Calculated properties

formula & space group & system & method & E$_{vac}$ − E$_{VBM}$ [eV] \\
\hline
CuC$_{2}$NH$_{2}$Br & P$\bar{1}$, no. 2 & nanosheet, 2L & HISS & 5.77 \\
arsenopyrite-type FeAsTe(010) slab & - & t$_{film}$ = 12.1 Å & DFT (LDA) & 5.08 \\